Computed values

1. FeB4 (iron tetraboride) [#194], (10-10) slab, thickness t = 7.4 Å: HSE06 near-Fermi-level density of states (DOS, window half-width ≈ 0.2 eV) 0.135 states/eV per atom, near-EF spin polarization 8.02 %, maximum local spin moment 2.497 μ_B
2. Rh1 Ti7 [#71]: vdW-DF3-opt2 near-Fermi-level density of states (DOS, window half-width ≈ 0.2 eV) 1.408 states/eV per atom
3. In2 Pd1 Zr1 (110) [#123], thickness t = 6.8 Å: r²SCAN (remark: doubtful) near-Fermi-level density of states (DOS, window half-width ≈ 0.2 eV) 0.688 states/eV per atom
4. AlB2-type BaGa2 (11-20), thickness t = 8.7 Å: r²SCAN (remark: doubtful) near-Fermi-level density of states (DOS, window half-width ≈ 0.2 eV) 0.591 states/eV per atom
5. Al3 Fe1 Sn2 Y3 (10-10) [#189], thickness t = 18.6 Å: HSE06 near-Fermi-level density of states (DOS, window half-width ≈ 0.2 eV) 0.243 states/eV per atom
6. Mo3 Nb2 (100) [#12], thickness t = 12.9 Å: r²SCAN near-Fermi-level density of states (DOS, window half-width ≈ 0.2 eV) 0.651 states/eV per atom
7. Cr1 Hf1 S2 Te2 [#10]: r²SCAN+rVV10 (remark: doubtful: the k-mesh, or the interpolation on it, may be too coarse) near-Fermi-level density of states (DOS, window half-width ≈ 0.2 eV) 0.374 states/eV per atom, near-EF spin polarization 43.82 %
8. I1 N1 U1 [#129]: LDA+U (remark: doubtful) near-Fermi-level density of states (DOS, window half-width ≈ 0.2 eV) 0.350 states/eV per atom, near-EF spin polarization 100 %
9. Cd3 Gd1 (10-10) [#194], thickness t = 11.4 Å: r²SCAN (remark: doubtful) near-Fermi-level density of states (DOS, window half-width ≈ 0.2 eV) 0.601 states/eV per atom
10. ordered Ta0.5Nb0.5NiAl2 (010) [#8], thickness t = 9.4 Å: PBEsol near-Fermi-level density of states (DOS, window half-width ≈ 0.2 eV) 0.746 states/eV per atom
11. In1 Rh2 Zr2 [#127]: MGGAC near-Fermi-level density of states (DOS, window half-width ≈ 0.2 eV) 0.636 states/eV per atom
12. UAs [Pm-3m], (110) surface, 14.6 Å film: MS1 near-Fermi-level density of states (DOS, window half-width ≈ 0.2 eV) 2.200 states/eV per atom, near-EF spin polarization 90.11 %, maximum local spin moment 2.673 μ_B